Simulation summary

Within DFT-r2SCAN, FrRb2TaO4 in I-42m (+2% biaxial strain in the (001) plane) (remark: without LO-TO splitting) is found to have a highest optical phonon frequency at Γ of 826 cm-1.
Within SCAN+rVV10, lithium indate in I-42d is found to have a volume per atom of 12.6 Å3/atom.
Within DFT-PBEsol, zinc-blende magnesium telluride (-0.8% biaxial strain parallel to (001)) is found to have a lowest optical phonon frequency at Γ (imaginary shown as negative) of 239.2 cm-1, an ε$_∞$ (isotropic average) of 5.586, a directionally averaged lattice thermal conductivity κ$_L$ at 300 K of 10.52 W/m·K, a lattice thermal conductivity κ$_⊥$ (normal to c) at 300 K of 10.19 W/m·K, a lattice thermal conductivity in the c direction at 300 K of 11.19 W/m·K and a directionally averaged lattice thermal conductivity at 300 K without isotope scattering of 10.85 W/m·K.
Within DFT-PBEsol, In$_6$SbAs$_5$ in Cm is found to have a heat of formation of -0.05 eV/atom.
Al$_2$PdIr$_2$FeTi$_2$ in P-4m2 (+2% biaxial strain parallel to (001)) was studied in r2SCAN+SOC, where its net spin moment equals 0.10 μB/atom.
ZrCdAg$_2$S$_4$ in I-42m (-1% biaxial strain parallel to (100)) was studied in DFT-r2SCAN, where its lowest optical phonon frequency at Γ (imaginary shown as negative) equals 35.04 cm-1.
ScAuTe2 in R-3m was studied in DFT-r2SCAN, where its electron band mass equals 0.27 m₀.
Al$_2$In$_6$O in Fm-3m (in the Sc$_6$Al$_2$O lattice) was studied in DFT-r2SCAN (remark: doubtful), where its D(E) averaged from about 0.2 eV below to about 0.2 eV above E$_F$ equals 0.381 states/eV per atom.
Within PET-OMAD-S (machine-learned potential), Zn$_2$HgCdSe$_4$ in P3m1 is found to have a volume per atom of 25.3 Å3/atom.
Within DFT-PBEsol, Tl$_2$MgCaBrCl$_5$ in P1 (external pressure of 4 GPa) (remark: without LO-TO splitting) is found to have a highest optical phonon frequency at Γ of 350 cm-1.
LiLaSTe in R-3m was studied in DFT-r2SCAN (remark: without LO-TO splitting), where its highest optical phonon frequency at Γ equals 312 cm-1.
Within optB88-vdW, InZnSr$_4$ in P4/mmm is found to have a heat of formation of -0.28 eV/atom.
AlCoMn$_2$ in F-43m (uniaxial [001] strain of +0.5%) was studied in WC, where its maximum local spin moment equals 3.342 Bohr magnetons.
Within DFT-r2SCAN, ZnCaBaCs$_2$Se$_4$ in Cm is found to have a ρ of 4.151 g/cm^3, an average nearest-neighbor distance of 2.912 Å, a lattice parameter along the a axis of 17.82 Å, a lattice parameter b of 4.545 Å, a lattice parameter c of 8.636 Å and a lattice angle β of the conventional cell of 109.4 degrees.
Cu$_2$YP$_2$ in P-3m1 was studied in SCAN+rVV10, where its D(E) averaged from about 0.2 eV below to about 0.2 eV above E$_F$ equals 0.460 states/eV per atom.
Within DFT-HSE06, Ga$_4$Au$_2$Sc in R-3m is found to have a volume per atom of 18.1 Å3/atom.